compound	space group	system	functional	electron affinity χ [eV]
(010) CdPb5S6 surface	C2/m	film thickness 18.5 Å	LDA	4.15